{"formula": "Al2O3", "sg": "C2/c, No. 15", "xc": "HSE06", "remark": "with a line 72% as strong at 372 cm⁻¹", "frequency of the most intense Raman mode above 50 cm⁻¹ calculated with HSE06 [cm^-1]": 318}
{"formula": "SrAg2SiS4", "sg": "I222, No. 23", "xc": "HSE06", "frequency of the most intense Raman mode above 50 cm⁻¹ calculated with HSE06 [cm^-1]": 400, "Raman scattering efficiency of the strongest peak above 50 cm⁻¹ (HSE06) [10⁻⁹ per cm and steradian]": 515.4, "sum of HSE06 scattering efficiencies of all Raman peaks above 50 cm⁻¹ excluding longitudinal optical phonons [10⁻⁹ per cm and steradian]": 993.2, "area of the dominant Raman line normalised to that of the whole spectrum, from the HSE06 hybrid functional [%]": 52, "highest zone-centre vibrational wavenumber from HSE06, excluding the LO shift [cm^-1]": 523}
{"formula": "BaGdO2F", "sg": "Imma, No. 74", "xc": "HSE06", "remark": "with a line 87% as strong at 272 cm⁻¹", "frequency of the most intense Raman mode above 50 cm⁻¹ calculated with HSE06 [cm^-1]": 170}
{"formula": "In2O3", "sg": "Pbca", "xc": "HSE06", "remark": "with a line 76% as strong at 63 cm⁻¹", "frequency of the most intense Raman mode above 50 cm⁻¹ calculated with HSE06 [cm^-1]": 171}